First-principles data

PBEsol (partly with r²SCAN force constants) + T-matrix gives Zn_{i} in AlAs (aluminum arsenide) (in the q = +2 charge state) (remark: not checked against measurements; the defect's scattering is probably a little low; a charged defect's resonance can depend on the cell's size) a lowest resonant phonon-scattering frequency (sharp or broad, from the scattering phase shifts) of 4.2 THz. r²SCAN + T-matrix gives I on C's site in 3C-SiC (space group F-43m) (charge +1) (remark: not checked against measurements; the defect's scattering is probably a little low; a charged defect's resonance can depend on the cell's size) a lowest resonant phonon-scattering frequency (sharp or broad, from the scattering phase shifts) of 3.2 THz. r²SCAN + T-matrix predicts that Cr on B's site in zinc-blende BP (space group F-43m) (charge +1, 2 unpaired electrons) (remark: not checked against measurements; leaves out scattering by the defect's spin or reorientation) has a lowest resonant phonon-scattering frequency (sharp or broad, from the scattering phase shifts) of 4.2 THz. HSE06 (partly with r²SCAN force constants) + T-matrix predicts that Er on In's site in bixbyite In2O3 (space group Ia-3) (C2-symmetric In site, charge +2) (remark: not checked against measurements; the defect's scattering is probably a little low; a charged defect's resonance can depend on the cell's size) has a lowest resonant phonon-scattering frequency (sharp or broad, from the scattering phase shifts) of 4.0 THz. HSE06 (partly with r²SCAN force constants) + T-matrix predicts that Co_{Al} in AlN (aluminum nitride) (neutral defect with 4 unpaired electrons) (remark: not checked against measurements; leaves out scattering by the defect's spin or reorientation) has a lowest resonant phonon-scattering frequency (sharp or broad, from the scattering phase shifts) of 4.9 THz. HSE06 (partly with r²SCAN force constants) + T-matrix gives B_{Si} in Si (silicon) (in the q = -1 charge state) (remark: not checked against measurements) a lowest resonant phonon-scattering frequency (sharp or broad, from the scattering phase shifts) of 7.0 THz. PBEsol (partly with r²SCAN force constants) + T-matrix predicts that Ti on B's site in cubic BAs (space group F-43m) (charge -1, 2 unpaired electrons, Ti relaxed off the site, like an interstitial beside a vacancy) (remark: not checked against measurements; leaves out scattering by the defect's spin or reorientation; from a small supercell, whose images affect the defect strongly; sensitive to a small gap between the defect's levels) has a lowest resonant phonon-scattering frequency (sharp or broad, from the scattering phase shifts) of 3.0 THz. r²SCAN + T-matrix gives Mg_{i} in GaAs (gallium arsenide) (in the q = +2 charge state) (remark: not checked against measurements; the defect's scattering is probably a little low; a charged defect's resonance can depend on the cell's size) a lowest resonant phonon-scattering frequency (sharp or broad, from the scattering phase shifts) of 3.5 THz. PBEsol (partly with r²SCAN force constants) + T-matrix gives C on Al's site in zinc-blende AlP (space group F-43m) (charge +1) (remark: not checked against measurements; the defect's scattering is probably a little low; a charged defect's resonance can depend on the cell's size) a lowest resonant phonon-scattering frequency (sharp or broad, from the scattering phase shifts) of 6.1 THz. r²SCAN + T-matrix predicts that Se_{Ge} in Ge (germanium) (charge-neutral) (remark: not checked against measurements; rough, as its electronic state depends on the k-points; sensitive to a small gap between the defect's levels) has a lowest resonant phonon-scattering frequency (sharp or broad, from the scattering phase shifts) of 4.6 THz. HSE06 (partly with r²SCAN force constants) + T-matrix predicts that Al_{i} in MgO (magnesium oxide) (in the q = +1 charge state) (remark: not checked against measurements; the defect's scattering is probably a little low; a charged defect's resonance can depend on the cell's size) has a lowest resonant phonon-scattering frequency (sharp or broad, from the scattering phase shifts) of 3.8 THz. PBEsol (partly with r²SCAN force constants) + T-matrix predicts that Al on C's site in C (space group Fd-3m) (charge -1) (remark: not checked against measurements) has a lowest resonant phonon-scattering frequency (sharp or broad, from the scattering phase shifts) of 12 THz.